Calculated properties

At the DFT-r2SCAN level, La$_5$Zn$_2$Sn$_5$ (C2/m) shows a real permittivity ε′ at 633 nm of 2.5 and an imaginary dielectric function ε$_2$(633 nm) of 18.
According to r2SCAN+rVV10, Ba7Bi4O (C2/m) has a mean net atomic charge of Ba from Bader analysis of 1.27 e, a mean net atomic charge of Bi from Bader analysis of -1.86 e and a mean net atomic charge of O from Bader analysis of -1.44 e.
According to DFT-r2SCAN, Hf$_4$Ni$_2$SbP (Pm) has a colour parameter L* of 71, an a* coordinate in CIELAB color space of 3, a yellowness (b*) of 1 and a metric chroma C*$_{ab}$ of 3.
According to DFT-r2SCAN, Co3NiB4 (Pm) has a mean net atomic charge of Co from Bader analysis of 0.26 e, a mean net atomic charge of Ni from Bader analysis of 0.24 e and a mean net atomic charge of B from Bader analysis of -0.25 e.